crystal & symmetry & system & theory & remark & relaxation volume of the defect with charge +1, electron chemical potential at the VBM [Å^3] & ΔV_rel (q = +1, EF = EC) [Å^3] \\
\hline
monoclinic HfO2 & P21/c & Sn on Hf's site, in its lowest form at each charge & DFT-HSE06 & not checked against measurements & 1.0 & 1.1 \\